Calculated properties

formula, symmetry, theory, remark, top optical phonon [cm⁻¹]
trigonal KAgPbF6, P312, SevenNet-0 (machine-learned potential), without LO-TO splitting, 409